Computed values

Calculations on intermetallic Ca₂Ir₃Sn in #166 with r2SCAN yield a density ρ of 11.16 g cm⁻³, an average nearest-neighbor distance ⟨dNN⟩ of 2.842 angstrom, a unit-cell parameter a of 5.568 angstrom, a c of 12.90 angstrom and a Sn-site bond length averaged over the 6 nearest neighbours of 2.684 angstrom.